DFT results

With r2SCAN + T-matrix, we obtain for a substitutional Ta impurity at the In site (Ta_In) in IGZO in R3m, rhombohedral (ordered structure, +2 charge state) (remark: not checked against measurements; the defect's scattering is probably a little low; a charged defect's resonance can depend on the cell's size; the real, disordered material conducts heat much less well) a lowest resonant phonon-scattering frequency, sharp or broad, from the scattering phase shifts of 1.9 THz.
Calculations on O on As's site in zinc-blende GaAs in F-43m (charge +1) with r2SCAN + T-matrix (remark: not checked against measurements; the defect's scattering is probably a little low; a charged defect's resonance can depend on the cell's size) yield a lowest resonant phonon-scattering frequency, sharp or broad, from the scattering phase shifts of 3.5 THz.
With HSE06 (partly with r2SCAN force constants) + T-matrix, we obtain for Cu on B's site in BN in F-43m (charge -2) (remark: not checked against measurements; the defect's scattering is probably a little low; a charged defect's resonance can depend on the cell's size; from a small supercell, whose images affect the defect strongly) a lowest resonant phonon-scattering frequency, sharp or broad, from the scattering phase shifts of 6.5 THz.
Calculations on a substitutional Ta impurity at the Al site (Ta_Al) in α-aluminium oxide in R-3c, rhombohedral (neutral defect with 2 unpaired electrons) with HSE06 (partly with r2SCAN force constants) + T-matrix (remark: not checked against measurements; leaves out scattering by the defect's spin or reorientation; the force constants are rough) yield a lowest resonant phonon-scattering frequency, sharp or broad, from the scattering phase shifts of 3.7 THz.
Calculations on a Ni substitutional (Ni_C) in carbon in Fd-3m, cubic (net charge +2 e) with PBEsol (partly with r2SCAN force constants) + T-matrix (remark: not checked against measurements; from a small supercell, whose images affect the defect strongly) yield a lowest resonant phonon-scattering frequency, sharp or broad, from the scattering phase shifts of 7.0 THz.
With r2SCAN + T-matrix, we obtain for a substitutional C impurity at the O site (C_O) in rutile germanium oxide in P42/mnm, tetragonal (q = -1, spin S = 1/2) (remark: not checked against measurements; the defect's scattering is probably a little low; a charged defect's resonance can depend on the cell's size; leaves out scattering by the defect's spin or reorientation) a lowest resonant phonon-scattering frequency, sharp or broad, from the scattering phase shifts of 6.2 THz.
With PBEsol (partly with r2SCAN force constants) + T-matrix, we obtain for a substitutional Li impurity at the Si site (Li_Si) in zinc-blende carborundum (neutral defect with 3 unpaired electrons) (remark: not checked against measurements; leaves out scattering by the defect's spin or reorientation; the change in the bonds probably reaches beyond the atoms calculated; from a small supercell, whose images affect the defect strongly) a lowest resonant phonon-scattering frequency, sharp or broad, from the scattering phase shifts of 6.6 THz.
With PBEsol (partly with r2SCAN force constants) + T-matrix, we obtain for interstitial F in diamond-cubic Ge in Fd-3m (charge -1) (remark: not checked against measurements; the host's gap nearly or wholly closes in this functional) a lowest resonant phonon-scattering frequency, sharp or broad, from the scattering phase shifts of 2.0 THz.
Calculations on Ti on In's site in zinc-blende InP in F-43m (charge +1) with HSE06 (partly with r2SCAN force constants) + T-matrix (remark: not checked against measurements; the defect's scattering is probably a little low; a charged defect's resonance can depend on the cell's size) yield a lowest resonant phonon-scattering frequency, sharp or broad, from the scattering phase shifts of 3.0 THz.
With PBEsol (partly with r2SCAN force constants) + T-matrix, we obtain for a substitutional Zn impurity at the Cd site (Zn_Cd) in cadmium(II) telluride (electrically neutral) (remark: not checked against measurements; a lower structure may have been missed; this charge state may not be the stable one) a lowest resonant phonon-scattering frequency, sharp or broad, from the scattering phase shifts of 1.6 THz.
With r2SCAN + T-matrix, we obtain for interstitial Cu in α-Ga2O3 in R-3c (charge +1) (remark: not checked against measurements; the defect's scattering is probably a little low; a charged defect's resonance can depend on the cell's size; rough, as an atom is too loosely held to be harmonic) a lowest resonant phonon-scattering frequency, sharp or broad, from the scattering phase shifts of 1.2 THz.
Calculations on C on In's site in zinc-blende InAs in F-43m (charge +1) with PBEsol (partly with r2SCAN force constants) + T-matrix (remark: not checked against measurements; the defect's scattering is probably a little low; a charged defect's resonance can depend on the cell's size; from a small supercell, whose images affect the defect strongly; the host's gap nearly or wholly closes in this functional) yield a lowest resonant phonon-scattering frequency, sharp or broad, from the scattering phase shifts of 2.5 THz.